Simulation summary

Crystal	Space group	Method	Result
trigonal Ba3MnNb2O9	No. 164	r2SCAN+U	per cent change in a-axis length for a unit-cell volume change of 1 per cent 0.33; Δc/c0 in percent at a ΔV/V0 of 1% 0.33
orthorhombic La2Cu2O5	No. 55	r2SCAN meta-GGA	per cent change in a-axis length for a unit-cell volume change of 1 per cent 0.42; axial strain εb (%) at a volume strain of 1% 0.33; Δc/c0 in percent at a ΔV/V0 of 1% 0.25
tetragonal AgCd2GaTe4	No. 121	r2SCAN+rVV10	per cent change in a-axis length for a unit-cell volume change of 1 per cent 0.33; Δc/c0 in percent at a ΔV/V0 of 1% 0.34
hcp Re	No. 194	r2SCAN meta-GGA	per cent change in a-axis length for a unit-cell volume change of 1 per cent 0.34; Δc/c0 in percent at a ΔV/V0 of 1% 0.33
Na3WO4F	Pnma	r2SCAN meta-GGA	per cent change in a-axis length for a unit-cell volume change of 1 per cent 0.59; axial strain εb (%) at a volume strain of 1% 0.25; Δc/c0 in percent at a ΔV/V0 of 1% 0.17
6H-perovskite Ba3CaSb2O9	-	r2SCAN meta-GGA	per cent change in a-axis length for a unit-cell volume change of 1 per cent 0.39; axial strain εb (%) at a volume strain of 1% 0.35; Δc/c0 in percent at a ΔV/V0 of 1% 0.26
ThCr2Si2-type LaCo2P2	I4/mmm	r2SCAN meta-GGA	per cent change in a-axis length for a unit-cell volume change of 1 per cent 0.22; Δc/c0 in percent at a ΔV/V0 of 1% 0.56
Li2MnF6	P-3m1	r2SCAN+U	per cent change in a-axis length for a unit-cell volume change of 1 per cent 0.31; Δc/c0 in percent at a ΔV/V0 of 1% 0.37
trigonal CaAl2C2	No. 164	r2SCAN meta-GGA	per cent change in a-axis length for a unit-cell volume change of 1 per cent 0.30; Δc/c0 in percent at a ΔV/V0 of 1% 0.39
BaSF	C2/m	r2SCAN meta-GGA	per cent change in a-axis length for a unit-cell volume change of 1 per cent 0.28; axial strain εb (%) at a volume strain of 1% 0.27; Δc/c0 in percent at a ΔV/V0 of 1% 0.41
tetragonal YCu2Ge2	No. 139	r2SCAN meta-GGA	per cent change in a-axis length for a unit-cell volume change of 1 per cent 0.35; Δc/c0 in percent at a ΔV/V0 of 1% 0.30
anti-NiAs-type RhB	-	r2SCAN meta-GGA	per cent change in a-axis length for a unit-cell volume change of 1 per cent 0.23; Δc/c0 in percent at a ΔV/V0 of 1% 0.53